rhombohedral titanium tantalum carbide (TiTa$_5$C$_3$) [R3] by r²SCAN → a 5.366 Å, lattice parameter c 14.81 Å